First-principles data

1. Ba$_2$ScHO$_3$ (space group I4mm, No. 107): r2SCAN with spin–orbit coupling energy separation of the spin-split valence bands 42 meV, conduction-band spin splitting 0.00 meV
2. Ru$_2$Si$_3$ (diruthenium trisilicide) (space group Pbcn, No. 60): r2SCAN with spin–orbit coupling energy separation of the spin-split valence bands 0.00 meV, linear-in-k valence-band spin-splitting parameter 0.00 eV Å, conduction-band spin splitting 0.00 meV, SOC-induced spin-splitting parameter α (conduction band) 0.00 eV Å
3. C$_8$H$_{20}$NiO$_4$P$_2$S$_4$ (space group P2$_1$/c, No. 14): r2SCAN with spin–orbit coupling energy separation of the spin-split valence bands 0.00 meV, linear-in-k valence-band spin-splitting parameter 0.00 eV Å, conduction-band spin splitting 0.00 meV, SOC-induced spin-splitting parameter α (conduction band) 0.00 eV Å
4. ordered SnTe$_{0.5}$S$_{1.5}$ (space group C2/m, No. 12): r2SCAN with spin–orbit coupling energy separation of the spin-split valence bands 0.00 meV, linear-in-k valence-band spin-splitting parameter 0.00 eV Å, conduction-band spin splitting 0.00 meV, SOC-induced spin-splitting parameter α (conduction band) 0.00 eV Å
5. SnSe$_2$ (stannic selenide) (space group Ibam, No. 72): r2SCAN with spin–orbit coupling energy separation of the spin-split valence bands 0.00 meV, linear-in-k valence-band spin-splitting parameter 0.00 eV Å, conduction-band spin splitting 0.00 meV, SOC-induced spin-splitting parameter α (conduction band) 0.00 eV Å
6. Ba2P7I (space group P21/m): r2SCAN with spin–orbit coupling energy separation of the spin-split valence bands 0.00 meV, linear-in-k valence-band spin-splitting parameter 0.00 eV Å, conduction-band spin splitting 0.00 meV, SOC-induced spin-splitting parameter α (conduction band) 0.00 eV Å
7. Ba3GaN3 (space group P63/m): r2SCAN with spin–orbit coupling energy separation of the spin-split valence bands 0.00 meV, linear-in-k valence-band spin-splitting parameter 0.00 eV Å, conduction-band spin splitting 0.00 meV, SOC-induced spin-splitting parameter α (conduction band) 0.00 eV Å
8. Rb3TeO4F (space group P-43m): r2SCAN with spin–orbit coupling energy separation of the spin-split valence bands 0.00 meV, conduction-band spin splitting 0.00 meV
9. Ca$_2$BiGaO$_6$ (space group P2$_1$/c, No. 14): r2SCAN with spin–orbit coupling energy separation of the spin-split valence bands 0.00 meV, linear-in-k valence-band spin-splitting parameter 0.00 eV Å, conduction-band spin splitting 0.00 meV, SOC-induced spin-splitting parameter α (conduction band) 0.00 eV Å
10. AlNaCs₂Sb₂ (space group Ibam, no. 72): r2SCAN with spin–orbit coupling energy separation of the spin-split valence bands 0.00 meV, linear-in-k valence-band spin-splitting parameter 0.00 eV Å, conduction-band spin splitting 0.00 meV, SOC-induced spin-splitting parameter α (conduction band) 0.00 eV Å
11. CsAuO (space group I4/mmm, No. 139): r2SCAN with spin–orbit coupling energy separation of the spin-split valence bands 0.00 meV, linear-in-k valence-band spin-splitting parameter 0.00 eV Å, conduction-band spin splitting 0.00 meV, SOC-induced spin-splitting parameter α (conduction band) 0.00 eV Å
12. TlAgSeO4 (space group I-4): r2SCAN with spin–orbit coupling energy separation of the spin-split valence bands 56 meV, conduction-band spin splitting 69 meV
13. YZnF$_5$ (space group C2/c, No. 15): r2SCAN with spin–orbit coupling energy separation of the spin-split valence bands 0.00 meV, linear-in-k valence-band spin-splitting parameter 0.00 eV Å, conduction-band spin splitting 0.00 meV, SOC-induced spin-splitting parameter α (conduction band) 0.00 eV Å
14. BaB2S4 (space group Cccm): r2SCAN with spin–orbit coupling energy separation of the spin-split valence bands 0.00 meV, linear-in-k valence-band spin-splitting parameter 0.00 eV Å, conduction-band spin splitting 0.00 meV, SOC-induced spin-splitting parameter α (conduction band) 0.00 eV Å
15. C$_{16}$H$_{18}$O$_6$ (space group P$\bar{1}$, No. 2): r2SCAN with spin–orbit coupling energy separation of the spin-split valence bands 0.00 meV, linear-in-k valence-band spin-splitting parameter 0.00 eV Å, conduction-band spin splitting 0.00 meV, SOC-induced spin-splitting parameter α (conduction band) 0.00 eV Å
16. BiPSe$_4$ (space group C2/c, No. 15): r2SCAN with spin–orbit coupling energy separation of the spin-split valence bands 0.00 meV, linear-in-k valence-band spin-splitting parameter 0.00 eV Å, conduction-band spin splitting 0.00 meV, SOC-induced spin-splitting parameter α (conduction band) 0.00 eV Å
17. Na$_2$GeO$_2$(OH)$_2$·5H$_2$O (space group P2$_1$, No. 4): r2SCAN with spin–orbit coupling energy separation of the spin-split valence bands 0.00 meV, conduction-band spin splitting 0.00 meV
18. Cu$_2$CrS$_4$ (space group P$\bar{4}$2m, No. 111): r2SCAN with spin–orbit coupling energy separation of the spin-split valence bands 0.00 meV, conduction-band spin splitting 0.00 meV
19. C11H18N6 (space group P-1): r2SCAN with spin–orbit coupling energy separation of the spin-split valence bands 0.00 meV, linear-in-k valence-band spin-splitting parameter 0.00 eV Å, conduction-band spin splitting 0.00 meV, SOC-induced spin-splitting parameter α (conduction band) 0.00 eV Å
20. trirutile zinc tantalate: r2SCAN with spin–orbit coupling energy separation of the spin-split valence bands 0.00 meV, linear-in-k valence-band spin-splitting parameter 0.00 eV Å, conduction-band spin splitting 0.00 meV, SOC-induced spin-splitting parameter α (conduction band) 0.00 eV Å
21. NaPb (space group I4$_1$/acd, No. 142): r2SCAN with spin–orbit coupling energy separation of the spin-split valence bands 0.00 meV, linear-in-k valence-band spin-splitting parameter 0.00 eV Å, conduction-band spin splitting 0.00 meV, SOC-induced spin-splitting parameter α (conduction band) 0.00 eV Å
22. Tl$_5$BrF$_4$ (space group C2/m, No. 12): r2SCAN with spin–orbit coupling energy separation of the spin-split valence bands 0.00 meV, linear-in-k valence-band spin-splitting parameter 0.00 eV Å, conduction-band spin splitting 0.00 meV, SOC-induced spin-splitting parameter α (conduction band) 0.00 eV Å
23. ordered CaBr$_{0.5}$Cl$_{1.5}$ (space group C2/m, No. 12): r2SCAN with spin–orbit coupling energy separation of the spin-split valence bands 0.00 meV, linear-in-k valence-band spin-splitting parameter 0.00 eV Å, conduction-band spin splitting 0.00 meV, SOC-induced spin-splitting parameter α (conduction band) 0.00 eV Å
24. RbAu$_2$As (space group Cmcm, No. 63): r2SCAN with spin–orbit coupling energy separation of the spin-split valence bands 0.00 meV, linear-in-k valence-band spin-splitting parameter 0.00 eV Å, conduction-band spin splitting 0.00 meV, SOC-induced spin-splitting parameter α (conduction band) 0.00 eV Å